According to r2SCAN meta-GGA, Ca<sub>2</sub>AgGa<sub>6</sub>Sn in P-4m2 has a maximum ρλ over the transport axes of 90.1 ×10⁻¹⁶ Ω m². At the r²SCAN+U level, Fr2LiCr3F12 in R-3m shows a μ_Cr of 2.37 μ_B. According to r²SCAN+rVV10, C<sub>10</sub>H<sub>14</sub>O<sub>3</sub> in P2<sub>1</sub> has an electron m* (∥ b) of 7.3 m₀ and an electron effective mass along c of 9.3 m₀. According to r2SCAN meta-GGA, Cr<sub>7</sub>Se<sub>8</sub> in C2/m has a σ<sub>abs</sub>/V for a small spherical nanoparticle in water at λ = 400–700 nm of 17 μm²/μm³ and a σ<sub>abs</sub>/V for a small spherical nanoparticle in water at λ = 700–1350 nm of 14 μm²/μm³. According to r2SCAN meta-GGA, CaLaSn<sub>2</sub> in Amm2 has an ε<sub>1</sub> at 633 nm of 6.7 and an optical dielectric constant (imaginary part, 633 nm) of 16. At the r²SCAN+rVV10 level, ordered Na<sub>2</sub>Se<sub>0.5</sub>S<sub>0.5</sub> in I4<sub>1</sub>/amd shows an average volume per atom of 24 Å³ per atom. At the r²SCAN+U level, Cs<sub>6</sub>Ni<sub>5</sub>F<sub>16</sub> in Cmce shows a formation energy of -2.7 eV/atom. At the r²SCAN+rVV10 shifted to the HSE06 gap level, KCaLaCl<sub>6</sub> in P-31c shows a direct-transition absorption onset at α = 1 × 10⁴ cm⁻¹ of 6.72 eV, a theoretical absorption onset energy minus bandgap of 0.13 eV, a direct-transition absorption onset at α = 10 × 10⁴ cm⁻¹ of 7.03 eV, a direct contribution to the absorption coefficient at 589 nm of 0.00 per μm and a theoretical maximum power conversion efficiency of a 0.5 μm thick solar cell from direct absorption of 0.0 %. At the HSE06 hybrid DFT level, Ir3Ga in Imm2 shows a theoretical E<sub>g</sub> of 0.0 eV. At the r²SCAN+rVV10 level, Y<sub>6</sub>SnTe<sub>3</sub>Se<sub>2</sub> in C2/m shows an imaginary part of the interband dielectric function at 3 eV of 5.9 and an imaginary part of the interband dielectric function at 5 eV of 8.4. At the r²SCAN+rVV10 level, In<sub>4</sub>Sn<sub>2</sub>Bi<sub>5</sub> in C2/m shows a CIE 1976 lightness of 90, a color coordinate a* of 0.00, a b* of 3 and a CIE 1976 a,b chroma of 3. According to r²SCAN+SOC, K<sub>2</sub>LiTl<sub>3</sub>Cl<sub>6</sub> in C2/m has a r2SCAN+SOC band gap of 3.48 eV.